When Cr on Ge's site in diamond-cubic Ge (space group Fd-3m) (at the measured lattice, charge 0, spin 1, about Td symmetry) is calculated with r2SCAN on HSE06 geometries (remark: may be spin-contaminated), the spin population summed over all Cr atoms is 3.27 electrons and the spin population summed over all Ge atoms is -1.27 electrons.

We ran DD-PBE0 on HSE06 geometries on a substitutional chromium impurity at the tin site (Cr_Sn) in tetragonal rutile tin dioxide (charge -1, spin 3/2, about D2h symmetry) and found that its spin population summed over all Cr atoms is 2.87 electrons, its spin population summed over all O atoms is 0.10 electrons and its spin population summed over all Sn atoms is 0.02 electrons.